Simulation summary

Compound; Symmetry; Functional; Result
monoclinic WSrBa₂O₆; No. 12; r²SCAN; "nearest neighbours (W–O) 1.93 Å; nearest neighbours (Sr–O) 2.43 Å; nearest neighbours (Ba–O) 2.69 Å"
CsV(SO4)2; P-3; r2SCAN+U; "nearest neighbours (S–O) 1.45 Å; nearest neighbours (V–O) 2.01 Å; nearest neighbours (Cs–O) 3.11 Å"
orthorhombic CrSc₂TeO₈; No. 65; r²SCAN; "nearest neighbours (Cr–O) 1.84 Å; nearest neighbours (Te–O) 1.90 Å; nearest neighbours (Sc–O) 2.06 Å"
rhombohedral GaNi₂SbO₆; No. 146; r2SCAN+U; "nearest neighbours (Ga–O) 1.93 Å; nearest neighbours (Sb–O) 1.96 Å; nearest neighbours (Ni–O) 2.03 Å"
6H-zinc monoselenide; No. 186; r²SCAN; nearest neighbours (Zn–Se) 2.45 Å
cubic Cr₄NiCuSe₈; No. 216; r²SCAN; "nearest neighbours (Ni–Se) 2.35 Å; nearest neighbours (Cu–Se) 2.38 Å; nearest neighbours (Cr–Se) 2.51 Å"
rhombohedral Ti₅C₄O; No. 166; r²SCAN; "nearest neighbours (Ti–C) 2.07 Å; nearest neighbours (Ti–O) 2.23 Å"
monoclinic VNb₂Se₄; No. 12; r²SCAN; "nearest neighbours (V–Se) 2.56 Å; nearest neighbours (Nb–Se) 2.57 Å"
orthorhombic BaSbO₄B; No. 62; r²SCAN; "nearest neighbours (B–O) 1.37 Å; nearest neighbours (Sb–O) 1.90 Å; nearest neighbours (Ba–O) 2.75 Å"
Nd2MgRuO6; P21/c; r²SCAN; "nearest neighbours (Ru–O) 1.98 Å; nearest neighbours (Mg–O) 2.04 Å; nearest neighbours (Nd–O) 2.36 Å"
trigonal PtSrF₆; No. 163; r²SCAN; "nearest neighbours (Pt–F) 1.94 Å; nearest neighbours (Sr–F) 2.44 Å"
alpha-SnF2; C2/c; r²SCAN; nearest neighbours (Sn–F) 2.06 Å
monoclinic Na₂CN₂ (sodium carbodiimide); No. 12; r²SCAN; "nearest neighbours (C–N) 1.23 Å; nearest neighbours (Na–N) 2.40 Å"
Sn3GeO5; P21; r²SCAN; "nearest neighbours (Ge–O) 1.76 Å; nearest neighbours (Sn–O) 2.08 Å"
Ca3SnF2; Cmcm; r²SCAN; "nearest neighbours (Ca–F) 2.28 Å; nearest neighbours (Ca–Sn) 3.33 Å"
monoclinic SnPO₃F (stannous monofluorophosphate); No. 14; r2SCAN+rVV10; "nearest neighbours (P–O) 1.51 Å; nearest neighbours (P–F) 1.57 Å; nearest neighbours (Sn–O) 2.14 Å"